compound; symmetry; method; mean Bader charge (Mo) [e]; mean Bader charge (Pt) [e]; mean Bader charge (Cu) [e]
MoPt9Cu2; P4/mmm; DFT-r2SCAN; 1.30; -0.25; 0.47